DFT results

| Formula | Space group | Case | Functional | Remark | Result |
|---|---|---|---|---|---|
| Ir2Ti3Ge3 | #189 | (10-10) facet, thickness t = 18.3 Å | r2SCAN+SOC | - | density of electronic states g(E) within roughly 0.2 eV on either side of the Fermi level 0.724 states/eV per atom |
| SnTa | #198 | (001) facet, thickness t = 8.1 Å | r2SCAN+SOC | - | density of electronic states g(E) within roughly 0.2 eV on either side of the Fermi level 0.503 states/eV per atom |
| AlZr3N | - | film, in (110) orientation,, approx. thickness 10 Å, Zn instead of the outermost Al | hybrid DFT (HSE06) | - | density of electronic states g(E) within roughly 0.2 eV on either side of the Fermi level 0.579 states/eV per atom |
| CuAuBa2 | #38 | (010) facet, thickness t = 9.1 Å | BLYP | doubtful | density of electronic states g(E) within roughly 0.2 eV on either side of the Fermi level 0.827 states/eV per atom |
| Hf4C3 | #166 | (11-20) facet, thickness t = 6.5 Å | DFT (PBEsol) | - | density of electronic states g(E) within roughly 0.2 eV on either side of the Fermi level 0.588 states/eV per atom |
| Cd3Ni | #221 | - | DFT (PBEsol) | - | density of electronic states g(E) within roughly 0.2 eV on either side of the Fermi level 0.422 states/eV per atom; average band velocity magnitude at EF 8.438 10⁵ m/s |
| SnPd2Sc2 | #127 | (100) facet, thickness t = 15.0 Å | DFT (r2SCAN) | - | density of electronic states g(E) within roughly 0.2 eV on either side of the Fermi level 0.479 states/eV per atom |
| TiZnGa | P-6m2 | (11-20) surface, 12.5 Å film | HSEsol | - | density of electronic states g(E) within roughly 0.2 eV on either side of the Fermi level 0.390 states/eV per atom |